Simulation summary

Task: estimate the derived from HSE06, and from the study of self-trapping (r2SCAN, with the carrier's self-interaction removed), with any spin-orbit correction result for RbC4N5 (P21/c, No. 14).
Answer: calculated bandgap with any SOC correction, minus the depth of the hole polaron level 3.46 eV

Task: estimate the r2SCAN+rVV10 result for Li2HfSe3 (C2/m, No. 12).
Answer: magnetic moment 0.0 μB/atom

Task: estimate the r2SCAN result for ScFeC2 (P4/nmm) (no spin).
Answer: ΔEf -0.2 eV atom⁻¹

Q: What does r2SCANh give for ZnAlON (Pmc21)?
A: The volume per atom is 11 Å³ per atom.

Q: What does r2SCAN give for Gd3B2N4 (Immm)?
A: The modulus of elasticity in shear is 102 GPa and the Young's modulus E is 254 GPa.

Q: What does r2SCAN give for ordered Ba0.5Ca0.5O2 (P4/mmm, No. 123)?
A: The magnetic moment is 0.0 μB/atom.

Q: What does HSE06 give for ZnIn2GeN4 (I-42m, No. 121)?
A: The calculated smallest valence-to-conduction band separation at the same k-point is 1.52 eV and the bandgap calculated with spin–orbit coupling (SOC) is 1.52 eV.

Q: What does r2SCAN+rVV10 give for Sc3ZrO (P4/mmm, No. 123)?
A: The site magnetic moment (max.) is 1.00 Bohr magnetons, the saturation magnetisation μ_0M_s is 0.00 T, the abs(P(EF)) is 0.00 % and the min(E_non-FM) − EFM is -34 meV per magnetic atom.

Task: estimate the r2SCAN result for a (11-20)-oriented tricopper silicide surface (P63/mmc, No. 194).
Answer: surface energy γ 1.3 J m-2

Q: What does r2SCAN+rVV10 give for a (01-15)-oriented Bi8Se3 surface (R-3m, No. 166)?
A: The workfunction is 4.1 eV.

Q: What does r2SCAN give for the C_i defect in Hf3Ir (I-42m, No. 121)?
A: The binding energy of an extra carbon atom to the host lattice is 0.58 eV, the V(host + one C atom) − V(host) is 11.1 Å³ and the C-induced change in net cell magnetic moment (one atom added) is -0.90 Bohr magnetons.

Task: estimate the r2SCAN+rVV10 result for Sc10Tl3Sb3 (P-62m, No. 189).
Answer: bulk modulus B0 79 GPa